Calculations on SiH₂(N₁CCCC₁)₂ (100 °C) with B3LYP-D3(BJ) saddle energies with OrbMol vibrations in transition-state theory and a hole-coating simulation yield a log10 of the exposure required for full coverage of the hole, in Pa·s of 4.46 and a log10 fractional coverage, slower-reacting surface of -8.89.
Calculations on Ge(OMe)(N1CCC1)3, 100 °C with B3LYP-D3(BJ) saddle energies with OrbMol vibrations in transition-state theory and a hole-coating simulation yield a log10 of the exposure required for full coverage of the hole, in Pa·s of 1.47 and a log10 fractional coverage, slower-reacting surface of -9.28.
Calculations on BCl₃ (250 °C) with B3LYP-D3(BJ) saddle energies with OrbMol vibrations in transition-state theory and a hole-coating simulation yield a log10 of the exposure required for full coverage of the hole, in Pa·s of 1.52.
With B3LYP-D3(BJ) saddle energies with OrbMol vibrations in transition-state theory and a hole-coating simulation, we obtain for (dimethylamino)(methyl)(2,2,2-trifluoroethoxy)borane at 375 °C a log10 of the exposure required for full coverage of the hole, in Pa·s of 6.28.
Calculations on GeH2(OMe)2, 200 °C with B3LYP-D3(BJ) saddle energies with OrbMol vibrations in transition-state theory and a hole-coating simulation yield a log10 of the exposure required for full coverage of the hole, in Pa·s of 6.64.
With B3LYP-D3(BJ) saddle energies with OrbMol vibrations in transition-state theory and a hole-coating simulation, we obtain for SnMe(NMe2)2(N1CCC1), 200 °C a log10 of the exposure required for full coverage of the hole, in Pa·s of 1.53 and a log10 fractional coverage, slower-reacting surface of -3.67.
With B3LYP-D3(BJ) saddle energies with OrbMol vibrations in transition-state theory and a hole-coating simulation, we obtain for BMe2(SMe), 150 °C a log10 of the exposure required for full coverage of the hole, in Pa·s of 7.74.
With B3LYP-D3(BJ) saddle energies with OrbMol vibrations in transition-state theory and a hole-coating simulation, we obtain for (CH3)2SiHN(CH3)2 (T = 150 °C) a log10 of the exposure required for full coverage of the hole, in Pa·s of 4.64 and a log10 fractional coverage, slower-reacting surface of -8.94.
With B3LYP-D3(BJ) saddle energies with OrbMol vibrations in transition-state theory and a hole-coating simulation, we obtain for dimethylmethoxysilane at 235 °C a log10 of the exposure required for full coverage of the hole, in Pa·s of 10.6 and a log10 fractional coverage, slower-reacting surface of -2.83.
Calculations on GeHMe2(NEt2), 120 °C with B3LYP-D3(BJ) saddle energies with OrbMol vibrations in transition-state theory and a hole-coating simulation yield a log10 of the exposure required for full coverage of the hole, in Pa·s of 2.31.
Calculations on (t-C4H9)2Si(CH3)(OCH3) at T = 400 °C with B3LYP-D3(BJ) saddle energies with OrbMol vibrations in transition-state theory and a hole-coating simulation yield a log10 of the exposure required for full coverage of the hole, in Pa·s of 12.4 and a log10 fractional coverage, slower-reacting surface of -4.36.
With B3LYP-D3(BJ) saddle energies with OrbMol vibrations in transition-state theory and a hole-coating simulation, we obtain for SiH₂Cl₂ (150 °C) a log10 of the exposure required for full coverage of the hole, in Pa·s of 2.02.
With B3LYP-D3(BJ) saddle energies with OrbMol vibrations in transition-state theory and a hole-coating simulation, we obtain for SiHCl₃ (300 °C) a log10 of the exposure required for full coverage of the hole, in Pa·s of 2.80.